Calculated properties

ZrZnAl2 (P4/mmm, #123) | r2SCAN meta-GGA | E_form: -0.52 eV/atom